DFT results

At the detailed balance with unit sticking on r²SCAN+rVV10//rev-vdW-DF2 level, Al-terminated Al3Ti(110) slab carrying adsorbed Al(N(CH3)2)Cl2 (remark: the same calculation in rev-vdW-DF2 missed its lab check on binding energies) shows a common logarithm of the desorption rate coefficient k_des in s⁻¹ at 200 °C of -8.8, a common logarithm of the desorption rate coefficient k_des in s⁻¹ at 300 °C of -4.1 and a common logarithm of the desorption rate coefficient k_des in s⁻¹ at 400 °C of -0.9.

At the optB88-vdW//r²SCAN+rVV10 level, the reaction MoCl5 → MoCl4* + Cl* at a full inhibitor layer of aniline (bound by aniline → C6H6N* + ½ H2; 1.9 per nm²), less one molecule per cell, on Ru(0001) (clean surface) (1.57 nm² surface unit cell) (remark: not checked against measurements; an unconfirmed saddle; other bonds change too) shows a transition-state energy relative to the separated reactants of -5.24 eV, a ΔE‡ (from the adsorbed state) of 0.14 eV and a change in transition-state energy on inhibition, inhibited minus uninhibited, most favourable site on each surface of -0.29 eV.

According to r²SCAN with spin–orbit coupling, RhYB4 (Pbam, orthorhombic) (r²SCAN geometry, c < a < b setting) has a Sharvin conductance per unit area through the (001) plane of 0.232 ×10¹⁵ S/m², a Sharvin conductance per unit area through the (100) plane of 0.300 ×10¹⁵ S/m², a Sharvin conductance per unit area through the (010) plane of 0.323 ×10¹⁵ S/m², a Sharvin conductance per unit area through the (110) plane of 0.313 ×10¹⁵ S/m², a Sharvin conductance per unit area through the (101) plane of 0.254 ×10¹⁵ S/m² and a Sharvin conductance per unit area through the (011) plane of 0.245 ×10¹⁵ S/m².

At the r²SCAN+rVV10 level, tetragonal (P42/nmc) HfO2 co-doped with Gd on 6.25% and Ce on 3.12% of the cation sites, with compensating vacancies on 1.56% of the O sites (no applied stress, one SQS realization with cell contents Hf29Gd2CeO63) (remark: the tetragonal cell is distorted, and is tetragonal only on average; the cell is held, and may deform if free) shows an ω_eff of the polar phonons of 202 cm-1.

According to DFT (r2SCAN), C diffusing interstitially in MnP-type NiSi (path: the lowest for long-range travel along one line) (remark: a rival form or path lies close; not checked against measurements) has a ΔP_min, lowest principal value of the transition-state elastic dipole tensor less the orientational average of the ground-state one (P > 0 for expansion) of -6.4 eV, a second-largest eigenvalue of the migration dipole tensor P_sad − ⟨Pgs⟩, ground state averaged over its orientations, positive sign for dilation of -2.5 eV and a largest principal value of the saddle-point elastic dipole tensor relative to the orientationally averaged ground-state dipole tensor (positive for lattice expansion) of 15.1 eV.

According to DD-r²SCAN, a substitutional Ru dopant in cubic diamond (C) (net magnetization 1 μB (q = +1), 0 μB (q = 0)) has a (1+/0) thermodynamic transition level above the valence band edge of 0.23 eV and a (1+/0) thermodynamic transition level below the conduction band edge of 5.36 eV.

At the LAK ΔSCF on r²SCAN geometries level, an O atom (neighbours In at 2.07 Å (which has 5 O), In at 2.07 Å (5 O), In at 2.12 Å (5 O); 2.74 Å from the defect) at an O vacancy (charge +2; the missing O was bonded to 1 In, 1 Ga and 1 Zn; nearest metals Zn at 2.4 Å, Ga at 2.7 Å, In at 2.8 Å, Zn at 3.2 Å and Zn at 3.3 Å) in amorphous multicomponent oxide with In, Ga and Zn cations in a mole ratio of 5:1:6 (remark: not checked against measurements; a learned potential made the glass; without the cell's charged background, about 0.2 eV higher per unit of positive charge) shows a ΔBE(O 1s) relative to the O mean in the defect-free film of -0.06 eV.

At the HSE06 on r²SCAN geometries level, a Ga atom (bonded to 4 O; 3.40 Å from the defect) at an O vacancy (charge +2; the missing O was bonded to 1 In, 1 Ga and 1 Zn; nearest metals In at 1.7 Å, Zn at 2.1 Å, Zn at 3.0 Å, Ga at 3.1 Å and Ga at 3.4 Å) in non-crystalline InGaZnO4 (remark: such values missed their lab check; a learned potential made the glass; includes a lasting rearrangement of the glass) shows a NQCC C_Q for Ga-71 of -14.8 MHz.

At the harmonic transition-state theory on optB88-vdW//rev-vdW-DF2 level, the reaction Rh(acac)(CO)2* → Rh(acac)(CO)* + CO* on Rh(111) precovered with 10.2 O per nm² (1.57 nm² cell, acac: acetylacetonate) (remark: the same calculation in rev-vdW-DF2 missed its lab check on clean surfaces' barriers; DFT didn't follow the whole path; may be too fast, as any rise to the separated fragments isn't counted) shows a decadic logarithm of the forward rate coefficient in s⁻¹ at 200 °C of 8.0, a decadic logarithm of the forward rate coefficient in s⁻¹ at 300 °C of 8.8 and a decadic logarithm of the forward rate coefficient in s⁻¹ at 400 °C of 9.4.

At the HSE06 on r²SCAN geometries level, an O atom (bonded to 2 In, 1 Ga and 1 Zn; 3.92 Å from the defect) at interstitial H (charge -1; as a hydroxyl; nearest metals Zn at 2.3 Å, In at 2.5 Å, Zn at 2.5 Å, In at 2.6 Å and Ga at 2.7 Å) in amorphous In-Ga-Zn oxide (In:Ga:Zn = 2:1:2) (remark: such values missed their lab check; a learned potential made the glass; it may ionize in a larger cell; metals trap two of the electrons, and in HSE06 such forms are almost never as stable as charge +1; includes a lasting rearrangement of the glass) shows a ¹⁷O QCC (C_Q) of -1.56 MHz.

At the harmonic transition-state theory on optB88-vdW//rev-vdW-DF2 level, *AlCl3 + *ScBr3 → *AlBrCl3 + *ScBr2 on the mixed Al/Sc-terminated Al3Sc(111) surface (remark: the same calculation in rev-vdW-DF2 missed its lab check on barriers; only an estimate, as no saddle converged; further bonds break past the saddle) shows a 200 °C forward rate constant per site at unit coverages, log10(k/s⁻¹) of -1.2, a 300 °C forward rate constant per site at unit coverages, log10(k/s⁻¹) of 1.3 and a 400 °C forward rate constant per site at unit coverages, log10(k/s⁻¹) of 3.1.

At the PBEsol on r²SCAN geometries level, Sb substituting for Ga at the I2 intrinsic stacking fault on (0001) in GaN (P63mc, hexagonal) (net charge 0 e) (remark: not checked against measurements; a lower structure may be missing) shows a segregation energy at the site closest to the fault plane (negative = bound) of 0.018 eV and a segregation energy at the lowest-energy site near the fault (negative = bound) of -0.049 eV.